Calculated properties

crystal & case & method & remark & ⁶⁷Zn quadrupole coupling constant (C_Q) [MHz] \\
\hline
a-InGaZnO$_{4}$ (cooling rate 270 K/ps) & Zn atom (bonded to 4 O; 3.62 Å from the defect) at interstitial H (charge -1; as a hydroxyl; nearest metals Ga at 2.4 Å, In at 2.5 Å, Zn at 2.6 Å, In at 2.7 Å and Zn at 2.7 Å) & HSE06 on r2SCAN geometries & such values missed their lab check; a learned potential made the glass; it may ionize in a larger cell; metals trap two of the electrons, and in HSE06 such forms are almost never as stable as charge +1; includes a lasting rearrangement of the glass & -24.9 \\